DFT results

La₄NiSn (P2₁/m, monoclinic) by r²SCAN => La–Ni nearest-neighbor distance 2.68 Å, La–Sn nearest-neighbor distance 3.30 Å